Calculated properties

We ran rMS-RPBEl on NbNi₂Al₃ (P4/mmm, no. 123) and found that its electronic density of states near the Fermi level (within about 0.2 eV) is 0.409 states/eV per atom.
When MgYPd (P6₃/mmc, no. 194) is calculated with hybrid DFT (HSE06), the electronic density of states near the Fermi level (within about 0.2 eV) is 0.528 states/eV per atom.
When Ga₂Te₅ (I4/m, no. 87) (+3.38% shear strain between [001] and [100]) is calculated with AM05 (remark: doubtful), the electron effective mass is 0.16 m₀.
We ran DFT (r2SCAN) on Cu2SnTe3 (Cmc21) (+2% biaxial strain in the (001) plane) and found that its maximum first-shell Te–neighbour separation r_max is 2.898 Å and its strain perpendicular to the (001) plane is -1.106 %.
We ran r²SCAN+rVV10 on SrCuSn₂Ge (I4mm, no. 107) and found that its volume per atom is 23.4 Å3/atom.
When FeNi₃S₄ (P4̄3m, no. 215) (+3% biaxial strain in the (001) plane) is calculated with PBEsol+DMFT, the maximum dynamically screened moment of a d shell in the paramagnetic state is 0.688 μB, the instantaneous d-shell moment (maximum over sites) is 1.916 μB and the effective mass enhancement is 1.617.
When Mg4ZnHgAs4 (P3m1) (-4.5% uniaxial strain along [0001], other dimensions held) is calculated with DFT (r2SCAN), the absorption edge at α = 10 μm⁻¹ is 1.769 eV, the 589 nm reflectivity is 40.70 %, the real refractive index (589 nm) is 4.251, the optical constant k at λ = 589 nm is 1.050, the real refractive index (193 nm) is 1.199 and the optical constant k at λ = 193 nm is 2.629.
We ran DFT (r2SCAN) on ordered Mo₀.₅W₀.₅O₃ (P4mm, no. 99) (-2.4% uniaxial strain along [110]) and found that its theoretical direct gap Eg,dir is 0.515 eV.